First-principles data

As2Ba3Bi (P-62m) / r2SCAN / average electron effective mass: 0.31 m_e
ordered Cd0.75Mg0.25S0.5Te0.5 (Pmm2), biaxially strained by -0.8% in the (100) plane / PBEsol / average electron effective mass: 0.10 m_e
Ag2Ba2InS2Se4Y (C2/m), ε_[100] = +0.75%, uniaxial / r2SCAN / average electron effective mass: 0.25 m_e
C20H20S2 (P-1) / HSE06+D3 (remark: doubtful) / average electron effective mass: 2.56 m_e
MoO4Zn2 (C2/c), ε_[010] = +1.2%, uniaxial / WC (remark: doubtful) / average electron effective mass: 0.48 m_e
CS2 (Cmce), at 3 GPa / HSE06+D3(BJ) (remark: doubtful) / average electron effective mass: 0.93 m_e
β-O7V2Zn2, biaxially strained by -4.5% in the (001) plane / HSE06 / average electron effective mass: 1.24 m_e
NaMnPO5 (P-1) / PBEsol (remark: doubtful) / average electron effective mass: 2.21 m_e
K2Se5 (C2/m), at 4 GPa / LDA / average electron effective mass: 0.25 m_e
Ba2Na2O2S4U (P-1), ε_[001] = +3.6%, uniaxial / HSE06 (remark: doubtful) / average electron effective mass: 3.66 m_e
Cd4Be3S6Se (R3m) / r2SCAN / average electron effective mass: 0.26 m_e
C18H10Se2 (P21/c) / r2SCAN+D4 (remark: doubtful) / average electron effective mass: 3.64 m_e